Computed values

formula & space group & case & method & remark & result \\
\hline
Cs₂ZnF₄ & I4/mmm, no. 139 & using the Fr₂ZnF₄ cell parameters & HSEsol+SOC & - & calculated min. direct gap 7.512 eV \\
Sr₂Zn₃ & Immm, no. 71 & - & LDA & - & formation energy -0.18 eV per atom \\
RhP & P6₃/mmc, no. 194 & - & r²SCAN & without LO-TO splitting & highest phonon wavenumber at q = 0 (without LO–TO splitting) 332 cm-1 \\
Ca₂MgTeO₆ & C2/m, no. 12 & - & SevenNet-0+D3(BJ) (machine-learned potential) & - & θ_D from the mean sound velocity 537.8 K \\
MnCo₂In & Fm3̄m, no. 225 & - & HSEsol & doubtful & polycrystalline P-wave velocity 4.819 km s⁻¹; transverse acoustic velocity v_T in polycrystalline form 2.806 km s⁻¹; θ_D from the mean sound velocity 378.6 K \\
Ti₃SnO₈ & Immm, no. 71 & - & HSE & - & calculated E_g 3.44 eV \\
Mg₂Zn₄S₂Te₃Se & C2, no. 5 & - & r²SCAN & - & CBM effective mass 0.17 mₑ \\
Sr₂InO₃F & P4/nmm, no. 129 & - & HISS & - & calculated min. direct gap 5.628 eV; harmonic mean of the directional hole effective masses 0.750 mₑ; G_H 33.87 GPa; VRH-averaged elastic modulus E 91.91 GPa; c11 161.1 GPa; c12 94.75 GPa \\